First-principles data

compound	space group	observed	theory	ΔH$_f$ [eV per atom]
MgInGaO4	R3m	-	r2SCAN	-2.25
CaSnN2	Pna21	-	r2SCAN	-0.58
orthorhombic InLu$_3$S$_6$	#36	-	r²SCAN+rVV10	-1.91
Zr4GaN2	Cmcm	-	r2SCAN	-1.37
CsNdHgSe3	Cmcm	-	HSE06	-1.43
monoclinic GaRbI$_3$	#14	-	r2SCAN	-1.09
trigonal zirconium disulphide (ZrS$_2$)	#164	formation enthalpy -577.4 kJ/mol (hexagonal, 298 K)	HSE06+D3	-1.75
Sc4C3	I-43d	-	HSE06	-0.59
monoclinic Pd$_3$RbO$_6$	#12	-	r²SCANh	-0.69
tetragonal Ga$_2$SiS	#122	-	HSE06	-0.32
cubic digold sulfide (Au$_2$S)	#224	-	r2SCAN	-0.11
monoclinic V$_2$HfO$_6$	#12	-	r²SCAN+U	-2.89
orthorhombic TlY$_4$S$_2$	#63	-	r2SCAN	-1.51
monoclinic Mo$_2$CuTmO$_8$	#15	-	r2SCAN	-2.36
monoclinic ErCs$_3$Te$_3$	#12	-	HSE06	-1.38
monoclinic RuZnLaSrO$_6$	#7	-	r2SCAN	-2.39
HfTa2	P63/mmc	-	r2SCAN	0.06
orthorhombic Mn$_8$Ge	#69	-	r²SCAN+rVV10	-0.06
orthorhombic Ni$_3$Ba$_2$N$_2$	#41	-	PBEsol	-0.48
Mg2Ir2Ge	Immm	-	r2SCAN	-0.47
tetragonal SmRbSe$_4$	#125	-	r²SCAN+rVV10	-1.38
rhombohedral Ni$_2$Li$_2$Si	#166	-	PBEsol	-0.38
cubic InIrMgLi	#216	-	r2SCAN	-0.45
alpha-gallium germanium telluride	-	-	r²SCAN+D4	-0.28